{"formula": "TaCuCo4", "sg": "F-43m", "xc": "TM", "magnetic moment [μB per atom]": 0.5}
{"formula": "Ag2SiTe3", "sg": "Imm2", "xc": "r2SCAN", "remark": "metallic, and in good metals electrons carry most of the heat; the lattice part leaves out scattering by electrons, so may be too high", "lowest optical phonon at the zone centre (negative if imaginary) [cm⁻¹]": 22.85, "mean lattice thermal conductivity at 300 K [W/(m K)]": 1.056, "mean lattice thermal conductivity at 300 K with a single isotope of each element [W/(m K)]": 1.068}
{"formula": "HfTiTa2Ge2", "sg": "I4mm", "xc": "HSEsol+SOC", "density of states within about 0.4 eV of the Fermi level [states/eV per atom]": 0.396}
{"formula": "MoN2F4", "sg": "P-1", "case": "+0.8% uniaxial strain along [100]", "xc": "rVV10", "largest spin moment on one atom [μB]": 1.197, "energy relative to the unstrained cell [meV/atom]": 0.397, "uniaxial stress, positive in tension [GPa]": 0.999}
{"formula": "AgYSeS", "sg": "P3m1", "xc": "LDA", "calculated band gap [eV]": 1.5}
{"formula": "ZnCaBaAs2", "sg": "Cmc2_1", "xc": "r2SCAN", "density [g/cm³]": 4.881, "mean distance to the nearest neighbour [Å]": 2.797, "lattice constant a [Å]": 4.346, "lattice constant b [Å]": 17.29, "lattice constant c [Å]": 7.110, "mean distance from the As site to its first shell of neighbours [Å]": 2.917}
{"formula": "strontium stannate", "sg": "Imma", "case": "[010], [100] shear strain component = +2.25%", "xc": "r²SCAN+D3(BJ)", "energy relative to the unstrained cell [meV/atom]": 1.144, "shear stress [GPa]": 1.278}
{"formula": "TlKO2", "sg": "P-3m1", "xc": "PBEsol", "remark": "doubtful", "mean electronic relative permittivity": 4.888, "mean lattice thermal conductivity at 300 K [W/(m K)]": 6.071, "lattice thermal conductivity across the c axis at 300 K [W/(m K)]": 6.315, "lattice thermal conductivity along the c axis at 300 K [W/(m K)]": 5.583, "mean lattice thermal conductivity at 300 K with a single isotope of each element [W/(m K)]": 6.088, "long-wavelength refractive index (mean over directions)": 2.211}
{"formula": "AuNi", "sg": "P4/nmm", "case": "under 4 GPa pressure", "xc": "r²SCAN+rVV10", "volume [Å³ per atom]": 14}
{"formula": "ordered LiGaS1.5Se0.5", "sg": "C2", "xc": "vdW-DF3-opt1", "calculated smallest direct gap [eV]": 2.656}
{"formula": "Mg4CsP2As", "sg": "P4/mmm", "xc": "SG4", "elastic constant C13 [GPa]": 11.07, "elastic constant C33 [GPa]": 41.51, "elastic constant C44 [GPa]": 10.84, "Poisson's ratio (Hill average)": 0.227, "longitudinal speed of sound in a polycrystal [km/s]": 4.313, "transverse speed of sound in a polycrystal [km/s]": 2.562}
{"formula": "ordered Co4Si0.5Ge0.5", "sg": "P4/m", "xc": "LDA", "density of states within about 0.4 eV of the Fermi level [states/eV per atom]": 1.419, "spin polarisation near the Fermi level [%]": -36.99, "largest spin moment on one atom [μB]": 1.121}
{"formula": "rutile tin dioxide", "sg": "P4_2/mnm", "case": "-1% strain applied along the [001] axis", "xc": "rigid-ion Morse (force field)", "energy relative to the unstrained cell [meV/atom]": 1.337, "uniaxial stress, positive in tension [GPa]": -3.585}
{"formula": "CuAgAu", "sg": "Imm2", "xc": "PBEsol", "volume [Å³ per atom]": 15}
{"formula": "ordered Nb0.5Ta0.5C", "sg": "R-3m", "xc": "r²SCAN-L", "volume [Å³ per atom]": 11}
{"formula": "PtPdMg2Ca", "sg": "Cmcm", "xc": "PBEsol", "volume [Å³ per atom]": 20}
{"formula": "H2GaCl5", "sg": "P1", "xc": "LDA", "hole mass (harmonic mean over directions) [m_e]": 1.450}
{"formula": "Au5Ta", "sg": "C2/m", "case": "under 3 GPa pressure", "xc": "PET-OMAD-S (machine-learned potential)", "volume [Å³ per atom]": 17}
{"formula": "ZrMg2GeN4", "sg": "Pmn2_1", "xc": "r2SCAN", "formation energy [eV per atom]": -1.1}
{"formula": "lithium indium oxide", "sg": "P3m1", "xc": "PBEsol", "formation energy [eV per atom]": -1.8}
{"formula": "ordered CdGe0.5Si0.5N2", "sg": "I-4", "xc": "PET-OMat-S (machine-learned potential)", "shear modulus (Hill average) [GPa]": 77.01, "Young's modulus (Hill average) [GPa]": 198.1, "elastic constant C11 [GPa]": 244.9, "elastic constant C12 [GPa]": 110.3, "elastic constant C13 [GPa]": 126.6, "elastic constant C33 [GPa]": 182.1}
{"formula": "CrMn2Ni", "sg": "Fm-3m", "case": "+3.6% biaxial strain in the (001) plane, other dimensions held", "xc": "PBEsol+SOC", "remark": "doubtful", "density of states within about 0.2 eV of the Fermi level [states/eV per atom]": 1.168, "largest spin moment on one atom [μB]": 2.722, "largest orbital moment on one atom, in size [μB]": 0.044}
{"formula": "WYN3", "sg": "R3c", "case": "under 10 GPa pressure", "xc": "WC", "calculated band gap [eV]": 1.6}
{"formula": "HfZrO", "sg": "P3m1", "xc": "MACE-MPA-0 (machine-learned potential)", "elastic constant C44 [GPa]": 77.65, "Poisson's ratio (Hill average)": 0.323, "longitudinal speed of sound in a polycrystal [km/s]": 5.213, "transverse speed of sound in a polycrystal [km/s]": 2.666, "elastic Debye temperature [K]": 354.6}